DFT results

| compound | symmetry | theory | remark | enthalpy of formation [eV per atom] |
|---|---|---|---|---|
| Cu1 Ge2 La2 Ni1 | P$\bar{6}$m2 | TM | - | -0.7 |
| BaAgCl6 | R-3m | HSE06 | doubtful: it includes the strain energy of another functional's geometry | -0.9 |